Computed values

With HSE06 on r2SCAN geometries, we obtain for an In atom (bonded to 6 O; 2.93 Å from the defect) at interstitial H (charge +1; as a hydroxyl; nearest metals Ga at 2.3 Å, Zn at 2.6 Å, In at 2.8 Å, In at 2.9 Å and In at 3.0 Å) in amorphous InGaZnO4 (remark: such values missed their lab check, which had only other elements; a learned potential made the glass; includes a lasting rearrangement of the glass) a quadrupole coupling C_Q of ¹¹⁵In of -151 MHz.
With r2SCAN meta-GGA, we obtain for an In atom (bonded to 5 O; 3.95 Å from the defect) at interstitial H (charge -1; as a hydroxyl; nearest metals Zn at 2.4 Å, Zn at 2.4 Å, Zn at 2.6 Å, In at 2.9 Å and In at 3.0 Å) in amorphous phase of In-Ga-Zn-O with 2:1:2 cation stoichiometry (remark: such values missed their lab check, which had only other elements; a learned potential made the glass; it may ionize in a larger cell; metals trap two of the electrons, and in HSE06 such forms are almost never as stable as charge +1; includes a lasting rearrangement of the glass) a quadrupole coupling C_Q of ¹¹⁵In of -275 MHz and a field-gradient asymmetry η of 0.66.
Calculations on an In atom (bonded to 5 O and 1 H; to 6 O without the defect; 2.00 Å from the defect) at an O vacancy holding one H (charge -1; as H on metal; the missing O was bonded to 3 In; nearest metals In at 1.5 Å, In at 2.2 Å, Ga at 2.5 Å, In at 2.7 Å and In at 3.5 Å) in amorphous In-Ga-Zn oxide (In:Ga:Zn = 3:1:2) with r2SCAN meta-GGA (remark: such values missed their lab check, which had only other elements; a learned potential made the glass; it may ionize in a larger cell; metals trap two of the electrons, and in HSE06 such forms are almost never as stable as charge +1; includes a lasting rearrangement of the glass) yield a quadrupole coupling C_Q of ¹¹⁵In of 143 MHz and a field-gradient asymmetry η of 0.79.
Calculations on an In atom (bonded to 5 O at 2.04 to 2.38 Å) in amorphous phase of In-Ga-Zn-O with 5:1:3 cation stoichiometry (defect-free, quenched sample 2) with r2SCAN meta-GGA (remark: such values missed their lab check, which had only other elements; a learned potential made the glass) yield a quadrupole coupling C_Q of ¹¹⁵In of -381 MHz and a field-gradient asymmetry η of 0.10.